First-principles data

## TiN/Al₀.₆₇Sc₀.₃₃N/TiN stack in short circuit ((0001)-oriented wurtzite film, Ti-terminated (111) electrodes), 8 cation planes thick, ordered alloy with zigzag chains of the rarer cation, rock-salt TiN strained to fit the film, abrupt single-domain model, with Mo in place of the metal of the electrode's first plane at its top interface, at the top electrode
LDA on r2SCAN+rVV10 geometries results
remark: the same calculation in r2SCAN+rVV10 missed its lab check; the electrode is strained by up to 5.6%; an electrode reconstructed; includes any change in the interface's bonding
ferroelectric modulation of the electron barrier height (polarisation away from minus towards the electrode): -0.71 eV

## a shorted capacitor of tetragonal (P4mm) KNbO3 (001) between Fe(001) electrodes, 17 cation planes thick, ending in KO, bcc Fe strained to fit the film, abrupt single-domain model
r2SCAN+rVV10 results
remark: this method missed its lab check; sensitive to the k-mesh; carriers spilled into the film in r2SCAN+rVV10, so barriers and fields reflect a pinned band edge, not the interface; includes any change in the interface's bonding
ferroelectric modulation of the electron barrier height (polarisation away from minus towards the electrode): 0.85 eV
effective screening length of the metal–ferroelectric interface: 0.168 Å

## short-circuited CoSi₂(001)/Hf₀.₅Zr₀.₅O₂(001)/CoSi₂(001) capacitor with a ferroelectric Pca2_1 film and Si-terminated electrodes, 8 cation planes thick, ordered alloy, fluorite-type CoSi2 strained to fit the film, abrupt single-domain model, polarization counted from cubic fluorite, with 1 O added for each outermost cation at its top interface, at the bottom electrode
PBEsol with a finer k-mesh on r2SCAN+rVV10 geometries results
remark: the same calculation in r2SCAN+rVV10 missed its lab check; the electrode is strained by up to 5.1%; an electrode reconstructed; includes any change in the interface's bonding
ferroelectric modulation of the electron barrier height (polarisation away from minus towards the electrode): -0.08 eV

## Mo(110)/w-Al₀.₆₇Sc₀.₃₃N(0001)/Mo(110) capacitor in short circuit, 8 cation planes thick, ordered alloy with zigzag chains of the rarer cation, bcc Mo strained to fit the film, abrupt single-domain model, with 1/3 N removed and 1/3 O added for each outermost cation at its top interface, at the top electrode
LDA on r2SCAN+rVV10 geometries results
remark: the same calculation in r2SCAN+rVV10 missed its lab check; includes any change in the interface's bonding
ferroelectric modulation of the electron barrier height (polarisation away from minus towards the electrode): 0.20 eV

## short-circuited W(110)/Pca2_1-Hf₀.₅Zr₀.₅O₂(001)/W(110) heterostructure, 8 cation planes thick, ordered alloy, bcc W strained to fit the film, abrupt single-domain model, polarization counted from cubic fluorite, with Sc in place of all the outermost cations and 1/2 O removed for each outermost cation at its top interface, at the bottom electrode
LDA on r2SCAN+rVV10 geometries results
remark: the same calculation in r2SCAN+rVV10 missed its lab check; includes any change in the interface's bonding
ferroelectric modulation of the electron barrier height (polarisation away from minus towards the electrode): -0.58 eV

## short-circuited Ru(0001)/wurtzite AlN(0001)/Ru(0001) capacitor, 8 cation planes thick, hcp Ru strained to fit the film, abrupt single-domain model, with 1/3 N removed for each outermost cation at its top interface, at the bottom electrode
TASK on r2SCAN+rVV10 geometries results
remark: the same calculation in r2SCAN+rVV10 missed its lab check; includes any change in the interface's bonding
ferroelectric modulation of the electron barrier height (polarisation away from minus towards the electrode): -0.23 eV